Task: estimate the PET-MAD-S 1.6 (machine-learned potential) result for the neutral Si vacancy (V_Si) in CaAu6Si2 in P4/mmm, no. 123 (36-atom cell, from the pure elements).
Answer: E_form 1.26 eV

Q: What does PBEsol give for the (110) surface of Nb3Au in P4/mmm, no. 123 (9.5 Å film) (remark: doubtful)?
A: The DOS within ~0.2 eV of E_F is 1.063 states/eV per atom.